Calculated properties

WMoN2 (P3m1), F substituting for N (site 2 of 4), 1 in 16 by PBE -> lattice parameter a 2.877 Å, c 11.59 Å, mean dopant-site bond length (CN = 6) 2.389 Å, change in average atomic volume 1.971 %
tetragonal GeAs, (100) facet, 16.8 Å thin film by PBE -> WF 4.79 eV
Al<sub>5</sub>P<sub>2</sub>As<sub>3</sub> (No. 119), (100) facet, 4.0 Å thin film by WC (remark: doubtful: it includes the strain energy of another functional's geometry) -> surface energy γ 0.76 J/m2
gray tin (Sn) by r²SCAN -> Poisson's ratio ν<sub>H</sub> in the Hill approximation 0.256, longitudinal sound velocity v<sub>l</sub> (polycrystalline) 3.724 km s⁻¹, transverse sound velocity v<sub>t</sub> of the polycrystalline aggregate 2.131 km s⁻¹, θ<sub>D</sub> from elastic constants 214.8 K; vs lab value: Debye temperature 210 K (gray, calorimetric, low-temperature limit); Sn (I41/amd): longitudinal speed of sound 3.43 km/s, transverse speed of sound 1670 m/s (298 K, rolled); Sn (beta (white tin), I41/amd): Poisson's ratio 0.33
NbMoAl6 (P4/mmm) by PBE (remark: doubtful) -> electronic density of states near the Fermi level (within about 0.4 eV) 0.387 states/eV per atom
IrSi<sub>2</sub>, (111) slab, thickness ≈ 10 Å by PBEsol -> lattice parameter a 4.012 Å, average nearest-neighbor distance ⟨d<sub>NN</sub>⟩ 2.430 Å, geometric thickness (center to center of the outermost atoms) 8.049 Å
FeTa<sub>2</sub>O<sub>6</sub> (No. 136), (100) facet, 9.6 Å thin film by HSE06 -> largest local spin magnetic moment μ<sub>spin</sub> 3.691 Bohr magnetons
Mg<sub>2</sub>SiGeO<sub>6</sub> (No. 146) by rigid-ion Morse (force field) -> polycrystalline shear modulus in the Voigt-Reuss-Hill approximation 86.35 GPa, polycrystalline Young's modulus (Hill) 226.7 GPa, highest phonon frequency at q = 0 for the cell used in the calculation 878.0 cm-1, mixing energy relative to MgGeO<sub>3</sub> and MgSiO<sub>3</sub> in the R32 structure 1.361 meV atom⁻¹, Poisson's ratio ν<sub>H</sub> in the Hill approximation 0.313, longitudinal sound velocity v<sub>l</sub> (polycrystalline) 8.574 km s⁻¹